| Crystal | Symmetry | System | Method | ²⁷Al C_Q [MHz] | Quadrupole asymmetry parameter | ∫(ρ↑ − ρ↓) dV over the atom's Voronoi cell [electrons] | l = 0 projected spin population in the atom's PAW sphere [electrons] | PAW-sphere p spin population of the atom [electrons] | Integrated d spin density inside the atomic PAW sphere [electrons] |
|---|---|---|---|---|---|---|---|---|---|
| aluminum nitride (AlN) | - | (Ca_Al + Y_Al) complex, charge +1, spin 1, about Cs symmetry, nucleus: Al with 4 N at 1.85 to 1.95 Å, 1.95 Å from the atom with the most spin, mean of 2 alike | HSE | 9.65 | 0.61 | -0.001 | -0.002 | -0.005 | 0.003 |
| α-Al2O3 | R-3c | Zr on Al's site next to Zr on Al's site, charge -1, spin 1/2, about Ci symmetry, nucleus: Al with 6 O at 1.74 to 2.05 Å, 3.33 Å from the atom with the most spin, mean of 2 alike | HSE | -10.2 | 0.26 | 0.003 | 0.002 | 0.002 | 0.001 |